First-principles data

Sn5Se4Te in Immm
functional: MS1
remark: doubtful: it includes the strain energy of another functional's geometry
formation energy from the elements: -0.32 eV atom⁻¹

Na3SiTe3 in C2/m
functional: DFT-HSE06
formation energy from the elements: -0.77 eV atom⁻¹

Ti3Si5Ge in C2
functional: r2SCAN-L
formation energy from the elements: -0.38 eV atom⁻¹

CdMoF6 in P63/mmc
functional: DFT-PBEsol
formation energy from the elements: -2.12 eV atom⁻¹

Si4Ge3Sn in Cmm2
functional: DFT-r2SCAN
formation energy from the elements: 0.07 eV atom⁻¹

W2V2Se3Te5 in P3m1
functional: MACE-MPA-0 (machine-learned potential)
remark: doubtful: it includes the strain energy of another functional's geometry
formation energy from the elements: -0.35 eV atom⁻¹

Re4Fe2PtNi3 in P4mm
functional: DFT-PBEsol
formation energy from the elements: 0.12 eV atom⁻¹

BiGaWO6 in P312
functional: DFT-r2SCAN
remark: doubtful: two programs disagree under PBEsol
formation energy from the elements: -1.98 eV atom⁻¹

MgAl in C2/m
functional: DFT-HSE06
remark: doubtful: it includes the strain energy of another functional's geometry
formation energy from the elements: 0.01 eV atom⁻¹

K2FeSe2O6 in R-3m
functional: DFT-r2SCAN
formation energy from the elements: -1.38 eV atom⁻¹

Sr2Ni3O5 in Immm
functional: DFT-r2SCAN
remark: doubtful: it includes the strain energy of another functional's geometry
formation energy from the elements: -1.84 eV atom⁻¹

Ta2Fe3Ni4 in C2/m
functional: DFT-PBEsol
formation energy from the elements: -0.16 eV atom⁻¹

Zn4NiCuGa2 in P4/mmm
functional: DFT (LDA)
remark: doubtful: it includes the strain energy of another functional's geometry
formation energy from the elements: -0.02 eV atom⁻¹

GaAl4N2P3 in I-4m2
functional: DFT-HSE06
remark: doubtful: it includes the strain energy of another functional's geometry
formation energy from the elements: -0.73 eV atom⁻¹

Li2MgPbS4 in I-4
functional: BLYP
formation energy from the elements: -1.05 eV atom⁻¹

IrRhZnAl in P4222
functional: DFT-HSE06
remark: doubtful: it includes the strain energy of another functional's geometry
formation energy from the elements: -0.88 eV atom⁻¹